First-principles data

formula & space group & case & method & E$_{strained}$ − E$_{unstrained}$ [meV per atom] & direction-averaged in-plane stress σ$_{ip}$ (positive for tension) [GPa] \\
\hline
monoclinic ZrCS & No. 12 & +1% (001) biaxial strain & PET-OMat-S (machine-learned potential) & 2.146 & 2.163 \\